First-principles data

At the r²SCAN level, suredaite (PbSnS3) shows an atomic volume of 24.4 A^3/atom. According to PBE, Cr3O5 [No. 15] has an atomic volume of 9.9 A^3/atom. At the r²SCAN+rVV10 level, ordered Cs0.2K0.8Br [No. 139] shows a ΔH_f of -1.96 eV per atom. At the r²SCAN0 level, RbLi2F3 [No. 139] shows a ΔH_f of -3.12 eV per atom. At the r²SCAN level, KFe2N2 [No. 139] shows a maximum local moment m_max of 2.39 μB, a saturation magnetization of 0.00 T, an absolute value of the spin polarization at E_F of 0.0 % and an energy gain of the FM state over the most stable alternative spin configuration of -269 meV per magnetic atom. According to r²SCAN, LiMn2SnN [P4/mmm] has a current spin polarization along the optimal direction of 27 %, a maximal altermagnetic spin-splitting energy of 1.95 eV, an avg. altermagnetic splitting ΔE_avg of 0.546 eV and a stabilization energy of the best altermagnetic state over the best non-altermagnetic state of 89.1 meV per magnetic atom. At the r²SCAN+U fit to orders level, SrCrF4 [No. 140] shows a magnon bandwidth from energy mapping of 2 meV, a paramagnetic Curie temperature θ_p by total-energy mapping of magnetic orders of 8 K and a spin stiffness D (fit to magnetic orderings) of 2 meV Å². At the r²SCAN+U level, LiMoO2 [C2/m] shows an incompressibility of 108 GPa. According to r²SCAN+D4, HgHI [No. 129] has a magnetic moment per atom of 0.00 Bohr magnetons per atom. According to PBE, TiMn4Co5 [No. 123] has a density ρ of 7.79 g/cm^3, a formation energy ΔE_cp relative to the most competing phases of 28 meV/atom, an energy of cohesion of 4.69 eV per atom and a D(E_F) of 0.74 per eV per atom. At the HSE06 level, ordered Mg1.5Zn1.5N2 [No. 199] shows a magnetic moment per atom of 0.00 Bohr magnetons per atom. At the r²SCAN level, LiMn(PO4)(OH) [P-1] shows a maximum local moment m_max of 3.33 μB, a saturation magnetization of 0.00 T and an energy gain of the FM state over the most stable alternative spin configuration of -5 meV per magnetic atom. At the HSE06 level, Rb2NiI4 [No. 123] shows a calculated smallest valence-to-conduction band separation at the same k-point of 2.45 eV. According to r²SCAN+D4, HSBr [No. 4] has a calculated smallest valence-to-conduction band separation at the same k-point of 2.31 eV. At the HSE06 level, NaLaO2 (sodium lanthanum oxide) [No. 141] shows a calculated bandgap energy of 4.55 eV. According to r²SCAN+rVV10, Ti3O4F4 [No. 5] has a density ρ of 3.77 g/cm^3 and an energy of cohesion of 6.19 eV per atom. At the HSE06 level, Sr3CrN3 [No. 176] shows a calculated bandgap energy of 0.00 eV. At the optB86b-vdW level, Ba2Hf2O5Cl2 [No. 139] shows an atomic volume of 19.4 A^3/atom. At the HSE06 level, NaSCN (sodium rhodanide) [No. 62] shows a calculated smallest valence-to-conduction band separation at the same k-point of 5.44 eV. At the r²SCAN level, Mg2Ru5Sn2Sb [No. 12] shows a calculated bandgap energy of 0.00 eV. According to r²SCAN+U, FePO4·H2O [No. 15] has a shear modulus of elasticity of 45 GPa and an elastic modulus of 113 GPa. According to r²SCANh, HgAs2O6 [No. 162] has a calculated smallest valence-to-conduction band separation at the same k-point of 3.29 eV, a bandgap calculated with spin–orbit coupling (SOC) of 2.39 eV, a density ρ of 7.25 g/cm^3 and a formation energy ΔE_cp relative to the most competing phases of -54 meV/atom. At the r²SCAN+U level, CoFe2TiO6 [No. 146] shows a density ρ of 5.09 g/cm^3 and a formation energy ΔE_cp relative to the most competing phases of 37 meV/atom. At the PBE level, half-Heusler MnNiSb shows a ΔH_f of -0.18 eV per atom.